Calculated properties

compound; space group; theory; result
La2O2(CN2); P-3m1; r2SCAN; ΔE(VB1–VB2) 0.00 eV
NiPd6Pt; P4/mmm; r2SCAN; formation energy per atom 0.0 eV atom⁻¹